| crystal | symmetry | case | method | remark | result |
|---|---|---|---|---|---|
| tetragonal Ge2 Nb3 | P4/mbm, no. 127 | neutral Nb on the Ge site (Nb_Ge), 30-site supercell, μ_Ge at the Ge-rich limit | HSE06 | doubtful: it includes the strain energy of another functional's geometry | defect formation energy 3.73 eV |
| tetragonal Al5 Co4 Rh1(110) surface | P4/mmm, no. 123 | film thickness 8.1 Å | HSE06 | doubtful: it includes the strain energy of another functional's geometry | surface energy 2.37 J/m2 |